Simulation summary

When Sc2Fe3Co [P-43m, #215] is calculated with r²SCAN, the heat of formation is -0.24 eV atom⁻¹.
When HfTa2B2C2 [P-6m2, #187] is calculated with r²SCAN, the mean atomic volume is 10.6 Å3/atom.
We ran r²SCAN on Y6Ni23 [R3m] and found that its heat of formation is -0.29 eV atom⁻¹.
We ran r²SCAN on the NdNi2Si2 (001) surface [I4/mmm, #139] (no spin) and found that its E_surf is 1.68 J m-2.
When zinkosite (ZnSO4) is calculated with HSE, the theoretical smallest direct gap is 6.25 eV, the calculated density is 3.83 g cm⁻³ and the ΔE vs. competing phases is 27 meV per atom. In experiments on it, the density is 3.883 g/cm³ (zinkosite, 298 K).
We ran the study of a defect in HSE06 (with r2SCAN+rVV10's lattice and size correction) on substitutional beryllium on the aluminum site (Be_Al) in Al7As3S6 [F222, #22] and found that its HSE06 donor ionization energy is 2.06 eV, its defect acceptor ionization energy EA − EV calculated with HSE06 is 0.56 eV and its deepest defect energy level above the VBM or below the CBM, whichever is closer (DFT-HSE06) is 0.56 eV.
We ran r²SCAN on CeZr6Sn16TcO48 [P-31m, #162] and found that its mean atomic volume is 12.3 Å3/atom.
When the (101) surface of NaLiNb2Te4 [C2/m] is calculated with r2SCAN+rVV10, the work function Φ is 4.09 eV.
When Cs3CoFeWN4 [P-1, #2] is calculated with r²SCAN (remark: the magnetic order is undecided), the largest local moment is 2.68 μB, the magnetization is 0.05 T and the E(lowest non-FM order) − E(FM) is -33 meV per magnetic atom.
We ran r²SCAN on Ba5Hf2S11 [P-1] and found that its calculated density is 4.63 g cm⁻³, its ΔE vs. competing phases is 34 meV per atom, its E_coh per atom is 5.07 eV atom⁻¹ and its density of states at the Fermi energy is 0.03 per eV per atom.
When the Be15Tl2Ge15P32 (110) surface [P-4, #81] is calculated with r²SCAN, the E_surf is 1.02 J m-2.
When the Ta3Au2C2 (10-10) surface [P-3m1, #164] is calculated with r²SCAN (remark: on (10−10), O next to Ta, H to Au), the dissociative chemisorption energy of H2O with fragments on neighbouring sites at the r²SCAN level is -2.31 eV.
We ran r²SCAN on K4Ge3Si16B4 [P-43n] and found that its shear modulus G is 73 GPa and its Young's modulus of elasticity is 170 GPa.
When Ca3Sn2Se2S3 [I4/mmm, #139] is calculated with r2SCAN+rVV10, the heat of formation is -1.62 eV atom⁻¹.
We ran PET-MAD, in a cluster expansion on structures that the potential relaxed and DFT didn't on AcRu2Ge2 [I4/mmm, #139] (pair: Ge Ru) (remark: or higher) and found that its order–disorder Tc (MLIP cluster expansion) is 4000 K and its onset temperature of the fully disordered phase (ML-potential cluster expansion) is 4000 K.
When the Ca3GeO (10-11) surface [R-3m, #166] is calculated with r²SCAN, the E_surf is 1.03 J m-2.
When Sr47Mg23Al2P48 [Pm, #6] is calculated with LAK, the calculated density is 3.17 g cm⁻³ and the ΔE vs. competing phases is 33 meV per atom.
When kyanite-type Al2GeO5 is calculated with an optimally tuned hybrid (PBE-based), the short-range HFX fraction αSR (tuned) is 32.3 % and the position variance ⟨r²⟩ − ⟨r⟩² of the tuning Wannier function is 0.85 Å².
We ran LDA on MAB phase Mo2AlB2 and found that its bulk modulus B0 is 261 GPa.
We ran r²SCAN on ZrSe [I4_1md, #109] and found that its calculated density is 7.02 g cm⁻³, its ΔE vs. competing phases is 18 meV per atom, its E_coh per atom is 5.65 eV atom⁻¹ and its density of states at the Fermi energy is 0.01 per eV per atom.
We ran G0W0 with spin-orbit coupling on KBa3Ga5Se10Cl2 [P1, #1] and found that its theoretical energy gap is 3.88 eV.
When the La5SiTe4 (001) surface [I4/m, #87] is calculated with r²SCAN, the adsorption energy of the undissociated NH3 molecule with the r²SCAN meta-GGA is -0.85 eV.
We ran r2SCAN+rVV10 on the YAl3Te6 (100) surface [P2/m, #10] and found that its E_surf is 0.26 J m-2.
When Ta3Ni7Sb2 [P-4m2] is calculated with r²SCAN, the shear modulus G is 39 GPa and the Young's modulus of elasticity is 101 GPa.
We ran r²SCAN on CsNa4LiLu10O18 [C2/m] and found that its bulk modulus B0 is 65 GPa.
When V2O3 [Ia-3] is calculated with HSE, the net magnetization is 0.00 μB per atom.
When the Cs6PdI4 (10-10) surface [R-3c, #167] is calculated with r2SCAN+rVV10, the E_surf is 0.19 J m-2.
When LaOBr [P4/nmm, #129] is calculated with PBEsol, at the ground state's structure, the estimated EC − E_5d(Ce³⁺) is 0.27 eV.
When the (001) surface of Na2PtCuAl4Si2 [I4/mmm] is calculated with r²SCAN, the E_surf is 0.25 J m-2.
When BeSi4O9 [C2] is calculated with HSE, the heat of formation is -2.90 eV atom⁻¹.
When Cs3Cu3P2 [R-3m, #166] is calculated with r²SCAN, the bulk modulus B0 is 24 GPa.
When Ba13Nb14O42 [P-1, #2] is calculated with r²SCAN, the heat of formation is -3.12 eV atom⁻¹.